First-principles data

- elementary step CoH(PF3)4* → CoH(PF3)3* + PF3* over the Si termination of CoSi2(111) in the presence of preadsorbed cobalt (6.1 atoms/nm²), surface cell area 1.49 nm²: harmonic transition-state theory on optB88-vdW//rev-vdW-DF2 (remark: the same calculation in rev-vdW-DF2 missed its lab check on clean surfaces' barriers; an adsorbed state may be short-lived; the program warned about an electronic state; no saddle, as the path falls straight to the products; may be too fast, as any rise to the separated fragments isn't counted; further bonds break past the saddle) log₁₀ of the forward rate constant kf (s⁻¹) at 200 °C 9.4, log₁₀ of the forward rate constant kf (s⁻¹) at 300 °C 9.6, log₁₀ of the forward rate constant kf (s⁻¹) at 400 °C 9.7
- outward diffusion of N at the Si-terminated hexagonal MoSi2(10-11) surface, the most weakly bound atom of an adsorbed layer of 5.6 N atoms/nm² (4 per cell), with the others left on the surface, from its most stable site 2.15 to 4.3 Å deep to that up to 2.15 Å deep: RPBE on rescaled rev-vdW-DF2 geometries (remark: not checked against measurements; the layer reconstructs the surface, and other reconstructions may be lower; a lower route may have been missed) overall activation energy (no ZPE) 0.61 eV
- SiBCN glass (H atomic fraction 8%, model stoichiometry Si28B24N54C8H10), reaction B-C + CH3OH → B-OCH3 + H-C of one molecule with one B-C bond, one bond picked for low TS energy, r = 1.65 Å, attacked B coordination: 2 N + 1 C, leaving C coordination: 3 B + 1 Si (103°, 113°, 117° to the bond): r²SCAN on r²SCAN+rVV10 geometries (remark: barely checked against measurements; the glass is a bond-switching model; this glass's gap and easiest reactions may be those of defects; probably about 0.2 eV too low, to judge by coupled cluster on molecules) energy of the transition state with respect to the separated reactants (free molecule and glass) 1.27 eV, activation energy relative to the molecule's lowest-energy state next to the bond 1.54 eV
- monoclinic HfO2, Lu_Hf-Nb_Hf, lowest-energy configuration for each charge state: DD-r²SCAN (remark: not checked against measurements) relaxation volume at charge -1, Fermi level at the top of the valence band 4.6 Å3, V_rel (q = -1, EF = CBM) 3.4 Å3